Calculations on Fe₃Ga₃N₄Cl₄ (Imm2) with PBEsol yield a largest N–ligand distance in the first coordination shell of 2.025 Å. With PBEsol, we obtain for gamma-P3N5 (Imm2) (-1.2% biaxial strain in the (001) plane) a largest N–ligand distance in the first coordination shell of 1.733 Å and a strain along the (001) plane normal of 0.385 %. Calculations on AlB₇N₈ (Cmm2) ([001] axis strained uniaxially by -3%) with PBE+D3(BJ) yield a largest N–ligand distance in the first coordination shell of 1.493 Å and an average Poisson strain of 0.395 %. With r2SCAN, we obtain for ZrMo₅N₆ (C2/m) (+0.8% (001) biaxial strain) a largest N–ligand distance in the first coordination shell of 2.288 Å and a strain along the (001) plane normal of -0.445 %. Calculations on Ga₂NP (Pm) (+1% (100) biaxial strain) with PBEsol yield a largest N–ligand distance in the first coordination shell of 2.152 Å and a strain along the (100) plane normal of -0.637 %. Calculations on Sc4AlGaN6 (C2/m) (+0.8% biaxial strain in the (001) plane) with PBEsol yield a largest N–ligand distance in the first coordination shell of 2.324 Å and a strain along the (001) plane normal of -0.346 %. With PBEsol, we obtain for Nb₂WCrN₄ (Amm2) (-2% (001) biaxial strain) a largest N–ligand distance in the first coordination shell of 2.200 Å and a strain along the (001) plane normal of 1.161 %. With PBEsol, we obtain for TaNbV₂N₄ (Pmm2) (+2% (001) biaxial strain) a largest N–ligand distance in the first coordination shell of 2.186 Å and a strain along the (001) plane normal of -1.085 %. With PBE+D3(BJ), we obtain for B2NP (Cm) (-1.2% uniaxial strain along [001]) a largest N–ligand distance in the first coordination shell of 1.533 Å and an average Poisson strain of 0.277 %. With PBEsol, we obtain for YSc₂InN₄ (Pmmm) a largest N–ligand distance in the first coordination shell of 2.336 Å. Calculations on Ag₂PNS₄ (Cm) (+0.8% (001) biaxial strain) with PBE+D3(BJ) yield a largest N–ligand distance in the first coordination shell of 1.644 Å and a strain along the (001) plane normal of -0.986 %. With r2SCAN, we obtain for Ta₂Nb₂CN₃ (Cm) ([100] axis strained uniaxially by +1.5%) a largest N–ligand distance in the first coordination shell of 2.350 Å and an average Poisson strain of -0.516 %. With LDA, we obtain for ordered Ta₀.₅Nb₀.₅N (Pmm2) (at 5 GPa) a largest N–ligand distance in the first coordination shell of 2.211 Å and a ΔV/V0 of -1.325 %. With r2SCAN, we obtain for Ti₃MoN₂ (Imm2) a largest N–ligand distance in the first coordination shell of 2.091 Å. Calculations on In₃Ga₃Al₂N₈ (Cm) (+1.5% (100) biaxial strain) with PBE yield a largest N–ligand distance in the first coordination shell of 2.206 Å and a strain along the (100) plane normal of -0.826 %. With LDA, we obtain for Ge₂SiN₄ (Pm) ([010] axis strained uniaxially by -1%) a largest N–ligand distance in the first coordination shell of 1.857 Å and an average Poisson strain of 0.211 %. Calculations on Ga₅N₂As₃ (Imm2) (at 3 GPa) with r2SCAN yield a largest N–ligand distance in the first coordination shell of 2.104 Å and a ΔV/V0 of -2.980 %. With r2SCAN, we obtain for HfZr3Ti2N6 (Amm2) (-3% biaxial strain in the (001) plane) a largest N–ligand distance in the first coordination shell of 2.420 Å and a strain along the (001) plane normal of 1.642 %. Calculations on W₃Mo₂CrN₆ (C2/m) (+1.2% (001) biaxial strain) with PBE yield a largest N–ligand distance in the first coordination shell of 2.296 Å and a strain along the (001) plane normal of -0.786 %. Calculations on MnSiN₂ (Pna2₁) (-1% (010) biaxial strain) with r2SCAN yield a largest N–ligand distance in the first coordination shell of 1.744 Å and a strain along the (010) plane normal of 0.852 %. With PBEsol, we obtain for YGa₂AlN₄ (Pm) ([100] axis strained uniaxially by +1.6%) a largest N–ligand distance in the first coordination shell of 2.284 Å and an average Poisson strain of -0.455 %. Calculations on Ta₂NbCN₂ (Pm) (+3% (100) biaxial strain) with PBE yield a largest N–ligand distance in the first coordination shell of 2.245 Å and a strain along the (100) plane normal of -2.051 %. With PBEsol, we obtain for Y₃Sc₄GaN₈ (Pmmm) ([100] axis strained uniaxially by -1%) a largest N–ligand distance in the first coordination shell of 2.383 Å and an average Poisson strain of 0.218 %. With PBEsol, we obtain for SnGe₂Si₃N₈ (Pm) (-1.2% (001) biaxial strain) a largest N–ligand distance in the first coordination shell of 2.016 Å and a strain along the (001) plane normal of 0.808 %. With r2SCAN, we obtain for ordered Ge₀.₅Si₂.₅N₄ (Pm) (-2% (001) biaxial strain) a largest N–ligand distance in the first coordination shell of 1.818 Å and a strain along the (001) plane normal of 1.399 %. Calculations on CeNO₄ (Cmcm) ([100] axis strained uniaxially by +3%) with PBE yield a largest N–ligand distance in the first coordination shell of 1.297 Å and an average Poisson strain of -0.675 %. With PBE, we obtain for Zn₂HfSnN₄ (Pc) ([010] axis strained uniaxially by +1.5%) a largest N–ligand distance in the first coordination shell of 2.105 Å and an average Poisson strain of -0.468 %. With PBE, we obtain for ScIn₂GaN₄ (Cmmm) ([001] axis strained uniaxially by +2.25%) a largest N–ligand distance in the first coordination shell of 2.378 Å and an average Poisson strain of -0.664 %. Calculations on ordered Hf₀.₂Ti₀.₈N (Immm) (at 16 GPa) with PBE (remark: doubtful) yield a largest N–ligand distance in the first coordination shell of 2.170 Å. With r2SCAN, we obtain for Zr₃Si₃N₈ (C2) (at 12 GPa) a largest N–ligand distance in the first coordination shell of 1.818 Å and a ΔV/V0 of -6.076 %. With r2SCAN, we obtain for HfNb5N6 (C2/m) (-3.6% uniaxial strain along [100]) a largest N–ligand distance in the first coordination shell of 2.327 Å. With PBE+D3(BJ), we obtain for InAlNSb (Pm) (+1.6% biaxial strain in the (001) plane) a largest N–ligand distance in the first coordination shell of 1.939 Å and a strain along the (001) plane normal of -1.573 %.